First-principles data

Na-doped Σ5 (210)[001] symmetric tilt grain boundary of bcc Mo, areal solute density 1/0.89 nm⁻² by DFT-r2SCAN (remark: only its sign was checked against measurements) -> Rice-Wang change in the work of separation per solute atom (negative if embrittling) (solute left where the cleavage finds it) -1.92 eV, change in the work of separation per area (solute left where the cleavage finds it) -0.35 J/m²
grain-boundary Zn in fcc Cu, S11 (332)[1-10] symmetric tilt boundary, areal solute density 1/1.20 nm⁻² by RPBE (remark: only its sign in r2SCAN was checked against measurements) -> Rice-Wang change in the work of separation per solute atom (negative if embrittling) (solute at its most stable site on either fracture surface) -0.11 eV
Ti in place of Al at the Σ = 7 (321) symmetric tilt grain boundary (tilt axis [-111]) in CsCl-type NiAl, areal solute density 1/0.92 nm⁻² by RPBE (remark: not checked against measurements) -> Rice-Wang change in the work of separation per solute atom (negative if embrittling) (solute left where the cleavage finds it) 0.27 eV
F (interstitial) at the commensurate heterointerface of NiAl(110) with the N-terminated (000-1) surface of wurtzite AlN, 1 solute per 0.93 nm², 8:11 surface unit cell match, twist angle 12.4°, AlN strain 3.7% and -2.7% by DFT-PBEsol (remark: the same calculation in r2SCAN missed its lab check; an idealized interface, with no sites tried inside the AlN; a lower, rearranged form on a fracture surface isn't counted; the conductor would break within itself first; includes a transfer of charge that parted faces wouldn't have) -> Rice-Wang change in the work of separation per solute atom (negative if embrittling) (solute on the AlN fracture surface) 1.21 eV